pristine Cu(111), surface Cu atom (bonded to 9 Cu, and to N of the adsorbate; 0.1 Å above the adsorbate-free surface's top heavy atom) beside intact adsorbed SiH3(NMe2), surface concentration Γ = 1.14 nm⁻²; r2SCAN+rVV10; shortest Cu–Cu bond length 2.49 angstrom; length of the longest copper–copper bond 2.62 angstrom; copper–nitrogen bond distance to the adsorbate 2.18 angstrom